Computed values

* an O vacancy near the interface of Si4O5N2 on Si(001), 0.8 Å into the amorphous Si4O5N2 from interface 1, total charge +1, reaction: among the atoms of Si-H-Si, a step that breaks Si-H and forms N-H: HSE06 + transition-state theory with a kT/h prefactor (remark: one path at one site in one model; a more direct path may be much lower; not checked against measurements) log10 of the zero-point-energy-corrected forward reaction frequency in Hz (s⁻¹) at 125 °C -25.5, log10 of the zero-point-energy-corrected forward reaction frequency in Hz (s⁻¹) at 400 °C -9.6, zero-point-corrected log10 of the reverse reaction rate in s⁻¹ at 125 °C -7.0, zero-point-corrected log10 of the reverse reaction rate in s⁻¹ at 400 °C 1.4
* RuTi (Pm-3m), antiphase boundary with (112) as its boundary plane, displacement vector 1/2[11-1]: PBEsol on r²SCAN geometries (remark: the same calculation in r2SCAN missed its lab check) fault energy per unit area 1366 mJ/m²
* P21/c-HfO2, epitaxially strained to the (001) plane of the polar phase at -3% biaxial strain, in its own lowest-energy orientation: DFT-LDA (remark: not checked against measurements) pseudocubic lattice parameter, shortest axis 4.828 angstrom, intermediate pseudocubic lattice constant 5.027 angstrom, largest of the three pseudocubic cell lengths 5.338 angstrom
* amorphous In-Ga-O with In:Ga = 2:1, O atom (neighbours In at 2.07 Å (which has 6 O), In at 2.20 Å (6 O), In at 2.24 Å (6 O), In at 2.42 Å (5 O); 2.53 Å from the defect) at an O vacancy (charge +1; the missing O was bonded to 2 In and 1 Ga; nearest metals Ga at 1.9 Å, In at 2.0 Å, In at 2.7 Å, In at 3.3 Å and In at 3.5 Å): DFT (r2SCAN) (remark: a learned potential made the glass; it may ionize in a larger cell; this form is never the stable one in HSE06) integrated s spin density within the atom's PAW sphere 0.006 electrons, p contribution to the atom's net spin in its projector augmented-wave (PAW) sphere 0.044 electrons
* H_i near the a-HfO2/a-InGa3Zn2O8 interface, within amorphous HfO2, 6.0 Å off interface 2, attached to 1 O in charge state q = +1, to 2 Hf in charge state q = -1: hybrid DFT (HSE06) (remark: one site in one model; shallow levels aren't counted) only stable charge state within the gap of amorphous InGa3Zn2O8 1 e
* hydrogen-containing Σ75 asymmetric boundary (3 -4 0)/(2 -11 10) (52.2° misorientation) in RuAl (CsCl type), lowest-energy structure located, 3.0 solutes per nm²: DFT (r2SCAN) (remark: not checked against measurements; a lower structure may exist) segregation energy averaged over the solute atoms (from the most favourable site in bulk RuAl, negative for binding) -0.62 eV
* Si,Ti-codoped polar orthorhombic HfO2 (Pca2₁) with 3.12% Si and 3.12% Ti on the cation sites, zero stress, one Hf30SiTiO64 special quasirandom structure (SQS): r²SCAN+rVV10 CN_eff(Si) 4.9, mean bond length around Si 1.787 angstrom, CN_eff(Hf) 6.6, mean bond length around Hf 2.122 angstrom, CN_eff(Ti) 5.8, mean bond length around Ti 1.998 angstrom
* Hf0.5Zr0.5O2:Ge,Ti (6.25 and 6.25 cat%, respectively) in the monoclinic P21/c phase, zero stress, one Hf14Zr14Ge2Ti2O64 special quasirandom structure (SQS): r²SCAN+rVV10 mass density ρ 7.655 g/cc, effective frequency of the polar lattice vibrations 326 cm^-1
* gaseous CHF3, name: trifluoromethane: CCSD(T)//ωB97X-D3(BJ) first vertical ionization energy 14.98 eV, adiabatic ionization potential 13.70 eV
* gaseous RuBr(CO)2, name: bromodicarbonylruthenium: ωB97M-V//ωB97X-D3(BJ) Ru 4d contribution to the orbital occupied by the extra electron at the optimized anion geometry 78 %, Ru 5s contribution to the orbital occupied by the extra electron at the optimized anion geometry 18 %, √⟨r²⟩ of the excess-electron orbital at the anion's equilibrium structure 1.4 angstrom
* diamond cubic Si (Fd-3m), interstitial Mo atom, μ_tot(q = +1) = 1 μB, μ_tot(q = 0) = 0 μB: HSE06 + one-dimensional multiphonon theory (remark: from an extrapolated curve; other routes probably dominate; such values missed their lab check badly, and real capture can be far faster) hole-capture cross section of the 0 charge state at 300 K, direct multiphonon process 1.5e-16 cm², hole-capture cross section of the 0 charge state at 150 K, direct multiphonon process 6.1e-17 cm², hole-capture cross section of the 0 charge state at 450 K, direct multiphonon process 3e-16 cm², direct multiphonon hole capture coefficient at 300 K for the defect in charge state 0 2.4e-09 cm³/s, Ea(σp) near 300 K, q = 0 before capture 0.04 eV
* zircon-type ZrSiO4, Al substitutional on Zr: DD-RSH-CAM nearest-neighbour Al–O distance, charge state +1 1.84 angstrom, displacement of Al from the lattice site in charge state +1 0.49 angstrom, nearest-neighbour Al–O distance, charge state -1 1.97 angstrom, displacement of Al from the lattice site in charge state -1 0.35 angstrom